Computed values

r2SCAN-D4//ωB97X-D3(BJ) run on the gas-phase dissociative electron attachment e⁻ + BH(iPr)2 → BH(iPr)⁻ + iPr (remark: not checked against measurements; a ground state's spin is unsure) finished: thermochemical threshold energy at 0 K = 3.61 eV
RPBE on r2SCAN geometries run on Hf in #194, Fe dissolved (remark: the same calculation in r2SCAN missed its lab check on differences between solutes) finished: equilibrium activation energy of diffusion by vacancies, from its most stable site = 2.86 eV
RPBE on rescaled rev-vdW-DF2 geometries run on substitutional Ir at a top-layer Al site of the Al-terminated Al3Ta(110) surface (remark: the same calculation in rev-vdW-DF2 missed its lab check on pure metals) finished: substitution energy (Ir taken from solid Ir, Al returned to solid Al) = 0.00 eV, segregation energy (from the like site 5.3 Å deep, negative if this site is favored) = 0.22 eV
r2SCAN+rVV10 run on fluorinated α-Al2O3(0001), with 15.3 F per nm², reaction Al(NH2)* + F* + NH3(g) → Al(NH2)2* + HF(g) at a top Al atom (originally bonded to 3 O and 3 F), 1.37 nm² cell (remark: not checked against measurements; a state may be metastable) finished: reaction energy of the ligand's uptake = 0.97 eV
r2SCAN on r2SCAN+rVV10 geometries run on pristine rhodium (111) substrate, C atom (in a molecule with no bond to the surface; bonded to 2 H, C and Ga; one of 3 alike) of intact adsorbed GaEt3, 1.01 nm⁻² coverage (remark: at best metastable, as a reacted form is lower; a charge-transfer final state, so the main line may lie higher) finished: Bader charge of C (with the core hole, counting its charge) = -1.22 e, adsorbate's gain of Bader electrons with the core hole (which overstates the charge transfer) = 0.46
r2SCAN+rVV10 run on bare Pd(111), C atom (bonded to 2 H, C and S) of intact adsorbed EtSH, coverage 0.95 per nm² finished: shortest bond length C-H = 1.09 Å, longest bond length C-H = 1.10 Å, bond length C-C = 1.51 Å, bond length C-S = 1.84 Å, height above the adsorbate-free surface's top heavy atom = 3.1 Å
HSE06 on r2SCAN geometries run on CdTe (F-43m) with N on 6.25% of the Te sites (9.0×10²⁰ cm⁻³), periodic array of neutral dopants, at the undoped r2SCAN+rVV10 lattice, no spin-orbit coupling (remark: this method missed its lab check) finished: rise of the absorption edge (undoped host with as many holes in rigid bands) = 0.392 eV, optical effective mass (undoped host with as many holes in rigid bands) = 0.616 m_e, unscreened plasma energy (undoped host with as many holes in rigid bands) = 1.42 eV
ωB97X-D3(BJ) run on gaseous Cu(SiCl3)(acac), acac: acetylacetonate finished: dipole moment = 5.96 D
PBEsol run on AlRu in #221, Ru randomly substituted for Al, 2.8 per 100 lattice sites, i.e. 6% of the Al sublattice, ferromagnetic initialization finished: typical distance from Al to the nearest Al = 2.95 Å, typical distance from Al to the nearest Ru = 2.57 Å, typical distance from Ru to the nearest Ru = 2.95 Å
rev-vdW-DF2 run on reaction Ni(CH2CHCH2)Cp(g) + 21/2 O2(g) → Ni(s) + 8 CO2(g) + 5 H2O(g) (remark: this method missed its lab check, putting depositions too far uphill) finished: electronic reaction energy = -44.87 eV, reaction free energy with each gas at 1 bar (200 °C) = -45.23 eV, reaction free energy with each gas at 1 bar (300 °C) = -45.38 eV, reaction free energy with each gas at 1 bar (400 °C) = -45.53 eV
ωB97X-D3(BJ) run on transition state of the gas-phase abstraction Ir(Me-amd)(CO)2 + Cl → Ir(CH3NC(CH3)NCH2)(CO)2 + HCl, doublet path; Me-amd: N,N'-dimethylacetamidinate finished: C-H distance (breaking bond) = 1.20 Å, C-H Mayer bond order (breaking bond) = 0.71, Cl-H distance (forming bond) = 1.85 Å, Cl-H Mayer bond order (forming bond) = 0.29
ωB97X-D3(BJ) run on saddle point for the gas-phase VCl4 + SiH4 → V(SiH3)Cl3 + HCl silylation reaction, S = 1/2 pathway finished: net spin population on the first reactant's atoms = 1.12
r2SCAN run on Si in #227, Cr substituting for Si at an undissociated 60° dislocation, Burgers vector 1/2⟨110⟩, line along ⟨110⟩, glide plane (111), core structure: glide set, with a 5/7 ring and its core atoms paired along the line, one defect per 15.4 Å of line (remark: this method missed its lab check; the clean dislocation would itself be charged) finished: binding energy to the dislocation (positive if they attract, charge 0) = 1.13 eV
HSE06 run on interstitial O near the a-Al2O3/a-InGa3Zn2O8 interface, a-Al2O3 side, 2.4 Å from interface 1, nearest neighbors 3 Al and 1 O (q = 0), 4 Al (q = -2) (remark: one site in one model; this method missed its lab check) finished: isotropic O-17 hyperfine coupling of the atom with the most spin (charge state -1) = -49.7 MHz
r2SCAN+rVV10 run on a single Hf adatom on bare β-Si3N4(0001) (remark: this method missed its lab check on metal adatoms; a lower site may have been missed; the adatom is metastable, as it's lower once it enters or rearranges the surface; the surface is metastable, as it has a lower form) finished: adsorption energy from the free atom (negative if bound) = -8.329 eV
HSE06 on r2SCAN geometries run on non-crystalline Ga2O3, Ga atom (bonded to 5 O; 3.03 Å from the defect) at interstitial H (charge -1; as a hydroxyl; nearest metals Ga at 2.4 Å, Ga at 2.6 Å, Ga at 3.0 Å, Ga at 3.4 Å and Ga at 3.4 Å) (remark: such values missed their lab check; a learned potential made the glass; metals trap two of the electrons; includes a lasting rearrangement of the glass) finished: quadrupole coupling C_Q of ⁷¹Ga = -17.6 MHz
HSE06 run on AlGa7As8 in #216, sodium interstitial, chemically ordered alloy finished: distance from the Na atom to its nearest neighbour, Ga (charge +1) = 2.63 Å
r2SCAN+rVV10 run on rutile SnO2 (110) with no adsorbates, reaction Hf(NMe2)4 → Hf(NMe2)3* + NMe2* (dissociative adsorption), 1.29 nm² surface cell (remark: this method missed its lab check on barriers; a higher saddle may lie on the way; charge probably enters the slab's conduction band, so it's sensitive to the k-mesh and method; its electronic state is in doubt; sensitive to the slab's thickness; the saddle covers only a later part of the step) finished: transition-state energy (relative to the separated reactants) = -3.61 eV
RPBE//rev-vdW-DF2 run on carbon-depositing step COH* → OH* + C* on mixed hafnium/nitrogen-terminated HfN(100) (remark: not checked against measurements) finished: reaction energy (each species adsorbed separately) = -1.94 eV
r2SCAN+rVV10 run on alpha-quartz SiO2(0001) carrying 9.7 geminal silanols per square nanometre, band of the symmetric Hf-Cl stretch of Cl bonded to Hf (one mode per cell) at the reacting site after the step O-H* + HfCl4 → O-HfCl3* + HCl, cell area 1.4 nm² (remark: not checked against measurements; the product may have lower forms; less sure, as it couples to atoms that were held) finished: infrared intensity (per cell, field normal to the surface) = 6.1 km/mol
HISS run on zinc-blende GaAs, pair made of a hydrogen interstitial and a sulfur atom occupying an arsenic lattice site, total magnetic moment 0 μB for q = +2 and 1 μB for q = +1, metastable configuration at q = +1 (remark: one charge is never the lowest (negative U); the pair isn't bound at some charges) finished: mass-weighted displacement ΔQ between the charge states (+2/+1) = 2.98 amu^½ Å, largest displacement of an atom between the charge states (+2/+1) = 0.22 Å
ωB97M-V//ωB97X-D3(BJ) run on gas-phase dissociative ionization e⁻ + Hf(NHtBu)(OMe)3 → Hf(OMe)3⁺ + NHtBu + 2 e⁻ (remark: not checked against measurements) finished: thermochemical threshold energy at 0 K = 10.29 eV
harmonic transition-state theory on RPBE//rev-vdW-DF2 run on HI* → H* + I* on NiAl(110) (Al/Ni-terminated) with 7.5 I/nm² preadsorbed, surface cell area 0.94 nm² (remark: the barrier may be too high, as the path starts above the reactants' lowest state; the layer rearranges into a higher form than its reference, and a lower one may exist) finished: log10 of the forward rate constant in s⁻¹ (200 °C) = 2.0, log10 of the forward rate constant in s⁻¹ (300 °C) = 3.8, log10 of the forward rate constant in s⁻¹ (400 °C) = 5.1, log10 of the reaction probability per collision from the gas (300 °C, if the layer doesn't block it) = -11.5
r2SCAN run on amorphous In-Ga-Zn oxide (In:Ga:Zn = 4:1:1), In atom (with a share of the trapped electrons; neighbours O at 2.18, 2.19, 2.23 and 2.56 Å; nearest metal In at 2.95 Å; 1.73 Å from the defect) at an O vacancy with one H 3.5 Å away (charge -1; as H on metal; the missing O was bonded to 2 In and 1 Ga; the metals nearest to the vacant site are In at 1.7 Å, In at 1.8 Å, In at 2.1 Å, In at 3.0 Å and In at 3.6 Å) (remark: a learned potential made the glass; it may ionize in a larger cell; metals trap two of the electrons, and in HSE06 such forms are almost never as stable as charge +1) finished: gain of s electrons in the atom's sphere (relative to the same atom without the defect) = 0.18
r2SCAN with a full core hole run on underdense amorphous InGaZnO4 of density 5.24 g/cm³, O atom (neighbours Ga at 1.81 Å (which has 4 O), Zn at 2.01 Å (4 O), In at 2.08 Å (5 O)), defect-free quenched configuration #8, spectral broadening 1 eV, measured ZnO peak used as the energy calibration standard (remark: such values missed their lab check; a learned potential made the glass) finished: peak energy of the O K-edge absorption (5th of 5 peaks) = 545.8 eV
ωB97M-V//r2SCAN+rVV10 run on α-AlF3(01-12) at its sixfold site, reaction Al* + 3 F* + Hdmae(g) → Al vacancy + AlF2(dmae)(g) + HF(g) (dmae = 2-dimethylaminoethoxide) at a top Al atom (originally bonded to 6 F), 1.92 nm² cell (remark: r2SCAN+rVV10 missed its lab check on which materials etch) finished: overall reaction energy per atom removed = 4.63 eV
r2SCAN run on F_i defect in amorphous In-Zn oxide, cation ratio In:Zn = 5:1 (remark: a learned potential made the glass; not checked against measurements; a lower hop is often missed; one hop doesn't show how mobile it is) finished: standard deviation over sites of the lowest single-hop barrier (charge -1, F moves to another place) = 0.44 eV
LDA run on Sc,V-codoped polar orthorhombic HfO2 (Pca2₁) with 6.25% Sc and 6.25% V on the cation sites, no applied stress, one quasirandom Hf28Sc2V2O64 supercell, single-domain homogeneous reversal by way of the T phase (P4_2/nmc) (remark: the same calculation in r2SCAN+rVV10 missed its lab check; the tetragonal structure is distorted; real films switch at far lower fields) finished: intrinsic coercive field from the path's steepest slope (forward) = 11.8 MV/cm, intrinsic coercive field from the path's steepest slope (backward) = 13.8 MV/cm
TASK run on In vacancy near the interface of pseudomorphic In0.5Ga0.5As on InP(001), 3.7 Å deep in InP, measured from interface 1, 4-fold coordinated by P (remark: one site in one model; a metastable level in HSE06; the same calculation in HSE06 missed its lab check) finished: transition level above valence band of In0.5Ga0.5As (-2/-3) = 0.41 eV
RPBE//rev-vdW-DF2 run on Ir(Me-amd)(CO)2 adsorbed on Ir(111) precovered with 7.4 Si per nm², 1.61 nm² cell, Me-amd: N,N'-dimethylacetamidinate (remark: the same calculation in rev-vdW-DF2 missed its lab check on clean surfaces; the surface itself rearranges) finished: adsorption energy (negative if bound) = -1.36 eV
HSE06 run on interstitial O in amorphous In-Ga-Zn oxide (In:Ga:Zn = 2:3:1) (remark: a learned potential made the glass; not checked against measurements; it may sooner change its charge at most sites; a lower hop is often missed) finished: standard deviation over sites of the lowest single-hop barrier (charge 0, the O-O bond passes to another pair of O) = 0.26 eV
r2SCAN run on cubic Y2O3 in Ia-3, Ru migration by the interstitial mechanism, path: the lowest for long-range travel, charge +1 (remark: a change of spin could lower the barrier; the supercell may bias an open shell's anisotropy; a doubtful electronic state; it may have changed its form; not checked against measurements) finished: migration barrier at -2% biaxial strain in the (001) plane in the most favourable orientation = 2.213 eV, migration barrier at +2% biaxial strain in the (001) plane in the most favourable orientation = 2.077 eV